DFT results

compound & case & method & remark & ΔWF upon coating [eV] \\
\hline
bare WC(0001), ending in W & ordered monolayer of the amine C4H11N (R-NH2 → RNH2*, R = butyl), 3.9 molecules per nm², 2 per cell & optB88-vdW on rev-vdW-DF2 geometries & this kind of calculation missed its lab check; such changes were mostly too negative; noisy by about 0.05 eV & -2.55 \\